Calculations on O atom occupying an interstitial site at the asymmetric Σ23 (5 -14 3)/(-5 -13 6) interface between bcc Mo grains misoriented by 40.5° (site ranked 2 of 86 from the most stable by a learned potential, 0.66 solute atoms per nm²) with r2SCAN (remark: not checked against measurements) yield an E_seg relative to the most stable site in bulk Mo (negative if bound) of -2.63 eV.